Computed values

Task: estimate the RPBE result for Mn diffusion along the coincidence interface of Cu(111) with β-Si3N4(0001) (matched at 9:1 surface cells, rotated by 0°, Si3N4 strained by -0.3% and -0.3%) (remark: the same calculation in r2SCAN missed its lab check; an idealized interface).
Answer: energy of substitutional Mn relative to the lowest-energy Mn configuration there 0.00 eV, energy of the Mn_Cu–v_Cu pair above the most favourable Mn configuration there 0.47 eV and E(Mn interstitial or interstitialcy) − E(most stable Mn state there) 0.22 eV